Computed values

Sn2Se3S (Pm); r2SCAN+rVV10 shifted to the HSE06 gap; refractive index along the b axis at 589 nm 3.47; 589 nm index of refraction with vibration direction nearly normal to (001) 3.52; index of refraction at 589 nm along a principal axis tilted 5° from a 3.68
Rb4MgF6 (R-3c); DFT-r2SCAN; effective hole mass parallel to the ab plane 31 m_e; m*h,∥c 13 m_e
CaRhPdAl5 (Imm2); DFT-r2SCAN; interband ε2 at 0.5 eV 85; interband ε2 at 0.75 eV 48; interband ε2 at 1 eV 41; interband ε2 at 1.25 eV 32; interband ε2 at 1.5 eV 19; interband ε2 at 2 eV 15
Fr2LiTlF6 (Fm-3m); r2SCAN+SOC; VB spin splitting 0.00 meV; coefficient α of the SOC-induced valence-band spin splitting 0.00 eV Å; spin splitting ΔCB 0.00 meV; SOC-induced spin-splitting parameter α (conduction band) 0.00 eV Å